Calculated properties

- amorphous Ga-Zn oxide (Ga:Zn = 1:1), O atom (bonded to 1 Ga and 3 Zn; 3.87 Å from the defect) at an O vacancy holding one H (charge +1; as H on metal; the missing O was bonded to 1 Ga and 3 Zn; nearest metals Zn at 1.7 Å, Zn at 2.0 Å, Ga at 2.1 Å, Zn at 2.9 Å and Ga at 3.4 Å): LAK on r2SCAN geometries (remark: such values missed their lab check; a learned potential made the glass) quadrupole coupling C_Q of ¹⁷O -3.81 MHz